DFT results

When cubic PbNbO₃ in Pm-3m, cubic is calculated with MACE-MPA-0 (machine-learned potential), the average volume per atom is 14.0 Å^3/atom.